We ran r²SCAN+rVV10 on the Pd(111)–ZrO2(110) (polar orthorhombic hafnia type) interface (remark: this method failed a lab check: a work of adhesion's change between two substrates) and found that its work of separation is 1.62 J/m², its work of adhesion (at most twice the metal's surface energy) is 1.62 J/m² and its contact angle is 98 degrees.

We ran r2SCAN on Y deposited on Ga2AsP(110) and found that its interface energy is -3.77 J/m².

When a Ga3PO7(11-20) [R3m]/CsS(010) [Immm] stack is calculated with r²SCAN+rVV10, the work of separation is 1.01 J/m², the shortest distance across is 2.21 Å and the interface dipole is 0.75 eV.

We ran r²SCAN+rVV10 on the CoAl(110)–TiAl-terminated antiperovskite-structured Ti3AlC(001) interface (remark: this method failed its lab check) and found that its work of separation is 3.48 J/m², its work of adhesion (at most twice the metal's surface energy) is 3.48 J/m² and its contact angle is 72 degrees.